Calculated properties

Q: What does r2SCAN meta-GGA give for a double perovskite strontium nickel molybdate(100) slab (I4/m) (on: cation) (remark: with the H2O and NH3 split)?
A: The adsorption energy difference (H$_2$O minus NH$_3$) at a metal or metalloid cation site is -0.90 eV.

Q: What does r2SCAN meta-GGA give for HfRe2 (P63/mmc)?
A: The E$_f$ is -0.5 eV per atom.

Q: What does r²SCAN+rVV10 give for the (001) surface of KNa3Al4Se6 (C2/m)?
A: The surface energy is 0.6 J m⁻².

Task: estimate the r2SCAN meta-GGA result for ScRhAl (I4mm).
Answer: magnetic moment per atom 0.0 Bohr magnetons per atom

Q: What does r²SCAN+rVV10 give for MgBe$_2$N$_2$ (P-3m1)?
A: The E$_f$ is -1.3 eV per atom.

Task: estimate the r²SCAN+U result for Na$_{12}$Co$_4$GeO$_4$(CO$_3$)$_4$(PO$_4$)$_3$ (P1) (remark: the magnetic order is undecided).
Answer: largest atom-resolved magnetic moment 2.89 μ_B, μ_0M_s 0.02 T and energy gain of the FM state over the most stable alternative spin configuration -4 meV per magnetic atom

Q: What does r2SCAN meta-GGA give for Fe$_5$Ga$_2$Ge (I4/mmm)?
A: The ρ is 8.11 g/cm³, the energy above the convex hull of competing phases is 48 meV atom⁻¹, the atomization energy per atom is 4.17 eV per atom and the electronic DOS g(E$_F$) is 0.52 per eV per atom.

Task: estimate the GGA-PBEsol result for tetragonal Zn8TcSi7Sb16(001) surface (No. 82).
Answer: surface energy 0.7 J m⁻²

Task: estimate the r2SCAN meta-GGA result for Ba$_2$Au$_{17}$ (R-3m).
Answer: mean atomic volume 20 Å³/atom

Q: What does G0W0 with spin-orbit coupling give for BiAlTeO$_6$ (P312)?
A: The computed energy gap is 4.0 eV.

Task: estimate the an optimally tuned hybrid (PBE-based) result for AgInTe2 (I-42d).
Answer: SR exact-exchange weight from optimal tuning 30.8 % and spatial spread of the Wannier orbital on which the hybrid functional is tuned 3.20 Å²

Q: What does r2SCAN meta-GGA give for SrPd$_6$Al$_4$ (P-6m2)?
A: The magnetic moment per atom is 0.0 Bohr magnetons per atom.

Task: estimate the r²SCAN+rVV10 result for an ordered Mg$_{0.25}$Cd$_{0.75}$S(120) slab (Pmn2$_1$).
Answer: surface energy 0.6 J m⁻²

Q: What does r²SCANh give for Cu$_6$TiMoSe$_8$ (P-42m)?
A: The computed energy gap is 0.3 eV.

Q: What does r²SCAN+U+rVV10 give for CrTiNbO$_6$ (Pc)?
A: The mean atomic volume is 11 Å³/atom.

Q: What does r²SCAN, of the electrons alone, at long wavelengths give for Bi$_{14}$MoO$_{24}$ (P1)?
A: The refraction index is 2.277 and the refractive index anisotropy (Δn) is 0.022.

Q: What does r²SCAN+rVV10 give for ordered Mg$_{0.5}$Cd$_{0.5}$Se (P-4m2)?
A: The shear elastic modulus is 16 GPa and the E-modulus is 43 GPa.

Q: What does r2SCAN meta-GGA give for the (041) surface of Y6RhAg5 (Cmmm)?
A: The surface energy is 1.1 J m⁻².

Q: What does DD-r²SCANH with spin-orbit coupling give for NaLaFeH6 (F-43m)?
A: The computed energy gap is 4.4 eV.

Task: estimate the r2SCAN meta-GGA result for Ca7AgPt24O48 (Cmmm) (remark: the magnetic order is undecided).
Answer: largest atom-resolved magnetic moment 0.16 μ_B, μ_0M_s 0.01 T and unsigned degree of spin polarisation at E$_F$ 70 %

Task: estimate the r2SCAN meta-GGA result for SrMg$_2$V$_2$O$_8$ (I4$_1$cd).
Answer: shear elastic modulus 51 GPa and E-modulus 130 GPa

Task: estimate the r2SCAN meta-GGA result for an Ag$_2$CuSbS$_4$(102) slab (I-42m).
Answer: vacuum work function 5.7 eV

Q: What does r2SCAN meta-GGA give for ScInSe3 (Fddd)?
A: The shear elastic modulus is 26 GPa and the E-modulus is 64 GPa.

Task: estimate the r2SCAN meta-GGA result for a neutral gallium-site vacancy in NaAu$_6$Ga$_4$ (P-6m2).
Answer: vacancy-induced change in total magnetic moment 0.00 μ_B

Task: estimate the r²SCAN+U result for Fe$_9$Ti$_7$O$_{24}$ (P1).
Answer: ρ 4.81 g/cm³ and energy above the convex hull of competing phases 9 meV atom⁻¹

Task: estimate the r2SCAN meta-GGA result for Sc$_2$Ni$_3$Ge$_4$ (Cmce).
Answer: mean E$_{vac}$ for a set of vacancies 1.08 eV

Q: What does r²SCAN+U give for Na$_2$Ni$_7$O$_{14}$ (P-1)?
A: The ρ is 4.23 g/cm³ and the energy above the convex hull of competing phases is 47 meV atom⁻¹.

Q: What does r²SCAN0 give for tribarium silicate (I4/mcm)?
A: The magnetic moment per atom is 0.0 Bohr magnetons per atom.

Q: What does r²SCAN+rVV10 give for Sr$_5$Bi$_3$O (I4/mcm)?
A: The mean atomic volume is 33 Å³/atom.

Q: What does r2SCAN meta-GGA give for HfVP (Pnma)?
A: The ρ is 9.71 g/cm³, the energy above the convex hull of competing phases is -147 meV atom⁻¹, the atomization energy per atom is 6.00 eV per atom and the electronic DOS g(E$_F$) is 0.41 per eV per atom.

Q: What does band alignment in G0W0 (on r²SCAN's bands) give for a Bi$_4$GeTe$_7$(0001) slab (P-3m1)?
A: The E$_{vac}$ − E$_{VBM}$ at the G0W0 level is 5.61 eV and the electron affinity χ of the lowest-energy surface from G_0W_0 is 4.61 eV.

Task: estimate the HSE06 hybrid DFT result for double perovskite NaLaMgTeO$_6$.
Answer: computed minimum vertical gap between the valence and conduction bands 4.87 eV and computed band-gap energy (incl. SOC) 4.85 eV